DFT results

## diffusion of the pair of substitutional Cl and a vacancy on Si sites along the (114)[1-10] symmetric tilt grain boundary in C11b MoSi2
DFT-PBEsol results
remark: not checked against measurements
migration activation energy E$_a$,m parallel to [1$\bar{1}$0]: 2.42 eV
migration activation energy E$_a$,m parallel to [22$\bar{1}$]: 3.91 eV
excess migration barrier over bulk for the easiest direction: 1.01 eV
migration barrier in the easiest direction minus the bulk's, plus the segregation energy: -2.18 eV